Calculated properties

crystal & system & method & remark & surface-normal component of the infrared intensity per cell [km/mol] \\
\hline
α-cristobalite SiO$_{2}$(101) with a single-silanol density of 4.9 nm⁻² & band of the C-H stretch of CH3 bonded to N (one mode per cell) at the reacting site after the step O-H* + HfCp(NMe2)3 → O-Hf(NMe2)3* + CpH, 1.6 nm² cell & DFT-PBEsol & not checked against measurements; the product may have lower forms & 4.4 \\